First-principles data

formula, space group, case, method, remark, result, observed
Pt3S2Se4, -, 2D form, PET-OMAD-S (machine-learned potential), -, formation energy -0.38 eV per atom, -
Pt3Hg, "Pm-3m, cubic", "(111) facet, 6.9 Å thin film", PET-OMAD-S (machine-learned potential), -, surface energy γ 1.21 J m⁻², -
In2SbI, "P6_3mc, hexagonal", "2D form, 1-layer-thick film", DFT (LDA), doubtful, ionization energy 4.90 eV, -
ZnAl2, "Immm, orthorhombic", "(001) facet, 16.9 Å thin film", DFT-PBEsol, -, N(E) within ~0.2 eV of EF 0.369 states/eV per atom, -
anatase-type SnO2, I41/amd, "(100) surface, 6.0 Å film", HSE06@PBE, -, electron affinity 4.95 eV, SnO2 (P42/mnm): electron affinity = 4.8 eV
Fe2CuPdN, "P4/mmm, tetragonal", -, DFT-r2SCAN, -, calculated electronic band gap 0.00 eV, -
Th2FeReB8, "Amm2, orthorhombic", -, SCAN, doubtful: it includes the strain energy of another functional's geometry, mixing enthalpy with respect to Cmmm ThReB4 and Cmmm ThFeB4 -10.08 meV/atom, -
BiSbSe2Te, "R3m, rhombohedral", "2D form, 1-layer-thick film", PBE+D3(BJ), -, electron affinity 4.64 eV, -
SiGeO4, P1, -, MACE-MPA-0 (machine-learned potential), -, mixing enthalpy with respect to P1 SiO2 and P1 GeO2 8.010 meV/atom, -
TiO2, Pnma, "(010) surface, 7.5 Å film", DFT-PBE, -, mean distance to the closest neighbouring atom 1.826 Å; slab thickness between the outermost nuclei 6.082 Å; shortest interatomic distance d_min 1.820 Å, -
TiGeO4, "Cmmm, orthorhombic", "neutral missing Ge atom (V_Ge), 24-atom host supercell, chemical potentials taken from the elemental phases", DFT-PBE, -, formation energy E_f 10.12 eV, -
Ga2AsSb, "P3m1, trigonal", "substitutional Zn on the Ga site (Zn_Ga) (next to 3 As and 1 Sb), substitution level 1/18", r2SCAN+D3(BJ), doubtful: it includes the strain energy of another functional's geometry, substitutional energy 0.32 eV, -